Calculated properties

When the oxygen left on a one-atom-thick ruthenium overlayer on the (0001) face of rhenium by an exposure of 1000 L to O$_{2}$ at 350 K is calculated with PET-MAD (a learned potential), the differential O adsorption energy at the final coverage is -1.97 eV and the ⟨E$_{ads}$(O)⟩ is -3.02 eV.
We ran PET-MAD (a learned potential) on the (11$\bar{2}$4) ruthenium grain boundary containing an interstitial carbon impurity in cavity 3 and found that its average segregation energy per defect is -0.199 eV and its GB excess volume is 0.518 Å.
When silicon migration across the C–O–Si⁴⁺ bridge (no. 5, carbon in place of Si³⁺, Si–O–Si = 134°) in model A of the (001) silicon/SiO$_{2}$ interface strained by -3.0% is calculated with HSE06 (VASP, on relaxed structures, arrangements: 3), the formation energy with respect to the atom in crystalline silicon is 2.17 eV and the site energy difference (final site minus initial site) is 1.43 eV.
We ran kinetic Monte Carlo on the mean of r2SCAN and BEEF-vdW on chemisorbed oxygen on Pt(111) dosed at 300 K with 1000 L of O$_{2}$ (remark: a saddle wasn't confirmed) and found that its atomic oxygen coverage Θ is 0.092 ML.
When As_Si at the a-Mo$_{0.33}$Si$_{0.67}$/Si contact (plane 5, site 1, 4 Si neighbours, sample 1) is calculated with r2SCAN (VASP, relaxed, k points: 6), the segregation energy ΔE$_{seg}$ vs. bulk is -0.39 eV, the electron Schottky barrier shift Δφ$_{Bn}$ is -0.765 eV and the volume increase due to the dopant is 1.82 Å3.
We ran PET-MAD (a learned potential) on Ga hopping along O-Al(for Si⁴⁺)-O at a thick Si(001)/SiO2 interface, model C (around 30: Si-O-Si 162° and 138°) and found that its site energy difference (final site minus initial site) is -0.308 eV and its migration energy is 0.116 eV.
When the second variant of the Σ17(530) grain boundary in copper with sulfur replacing the host atom at the spacious site is calculated with PET-MAD (a learned potential, grain ang: 18, relaxed ang: 13), the average segregation energy per defect is -0.542 eV, the grain-boundary energy γ$_{GB}$ is 1.03 J m⁻² and the GB excess volume is 0.817 Å.
When O on Os–Ir–Os(0001) under +4% strain is calculated with the mean of r2SCAN and BEEF-vdW, the O chemisorption energy at 1/4 ML is -2.98 eV, the incremental adsorption energy of O from 1/4 to 1/2 ML coverage is -2.39 eV, the differential adsorption energy of oxygen on going from 1/2 to 1 monolayer is -1.80 eV, the ΔWF at 1/4 ML coverage is -0.01 eV, the vertical vibrational frequency of oxygen at a coverage of 1/4 monolayer is 459 cm^-1 and the energy cost of switching the first and second atomic layers with O on the surface is 0.026 eV/atom.
When Ga for Ge in plane 5 (site 3, with 3 Ge and 1 Si as neighbours) at a contact of amorphous Ti0.50(Si,Ge)0.50 on Si0.5Ge0.5, sample 9 is calculated with HSE06 with spin–orbit coupling, the segregation energy ΔE$_{seg}$ vs. bulk is -0.49 eV and the electron Schottky barrier shift Δφ$_{Bn}$ is 1.06 eV.
We ran PET-MAD (a learned potential, grain ang: 18, relaxed ang: 13) on Mo Σ3(111) with S_i at GB site 1 and found that its average segregation energy per defect is -1.89 eV, its grain-boundary energy γ$_{GB}$ is 0.0389 J m⁻² and its GB excess volume is 0.721 Å.
We ran PET-MAD (a learned potential) on H hopping along Si⁰-Si³⁺-CH2(for O) at a Si(110)/SiO2 interface, model H (entry 52: Si-Si 2.31 Å, Si-O-Si 146°) and found that its site energy difference (final site minus initial site) is 0.367 eV and its migration energy is 1.45 eV.
When a Σ9(114) grain boundary in Mo with substitutional O at the tight site is calculated with LDA (VASP, on a learned potential's structure), the average segregation energy per defect is -1.99 eV and the grain-boundary energy γ$_{GB}$ is 0.564 J m⁻².
We ran PET-MAD (a learned potential) on a Σ3(112) grain boundary in Ir with P in hole 3 and found that its average segregation energy per defect is -0.988 eV, its grain-boundary energy γ$_{GB}$ is -0.0284 J m⁻² and its GB excess volume is 0.827 Å.
We ran PET-MAD (a learned potential, unrelaxed) on P for Si in plane 1 (site 1, with 3 Ti, 2 Ge and 1 Si as neighbours) at a contact of amorphous Ti0.62(Si,Ge)0.38 on Si0.5Ge0.5, sample 3 and found that its segregation energy ΔE$_{seg}$ vs. bulk is -0.838 eV.
When In_Si at the a-Ti$_{0.33}$Si$_{0.67}$/Si contact (plane 4, site 1, 4 Si neighbours, sample 2) is calculated with HSE06 with spin–orbit coupling, the segregation energy ΔE$_{seg}$ vs. bulk is -0.237 eV and the electron Schottky barrier shift Δφ$_{Bn}$ is 0.454 eV.
When O on Al–Ir–Al(111) under -1% strain is calculated with PET-MAD (a learned potential), the O chemisorption energy at 1/4 ML is -5.14 eV, the incremental adsorption energy of O from 1/4 to 1/2 ML coverage is -5.66 eV, the differential adsorption energy of oxygen on going from 1/2 to 1 monolayer is -6.45 eV and the vertical vibrational frequency of oxygen at a coverage of 1/4 monolayer is 397 cm^-1.